DFT results

| crystal | space group | functional | remark | result |
|---|---|---|---|---|
| SnSeTe | No. 24 | HSE06 | - | theoretical band gap 1.9 eV |
| Ta-Zr-W compound Ta4Zr3W | No. 123 | r²SCAN | - | atomic volume 19 Å³/atom |
| BiSbSTe2 | No. 44 | SevenNet-l3i5 (machine-learned potential) | - | lowest zone-center optical phonon frequency (negative if imaginary) -55.91 cm^-1 |
| Mg-Mn-Rh compound MgMnRh2 | No. 225 | PET-OMat-S (machine-learned potential) | not the ground state | formation energy -0.3 eV/atom |